First-principles data

Q: What does r2SCAN+D3(BJ) give for Bi3Se3O2 (I4/mmm) (at 2 GPa)?
A: The change in volume is -2.788 %.

Q: What does HSE06 give for Co4FePtNi12 (P-1) (-2% uniaxial strain along [100])?
A: The density of states within about 0.4 eV of the Fermi level is 0.265 states/eV per atom, the spin polarisation near the Fermi level is -20.64 % and the largest spin moment on one atom is 3.333 μB.